First-principles data

Compound; Method; Nearest-neighbour C_ads–Ru_surf distance [Å]; Longest C–C bond in the adsorbed species [Å]
C6H6 adsorbed on the Ru (10-11) facet; rev-vdW-DF2; 2.16; 1.47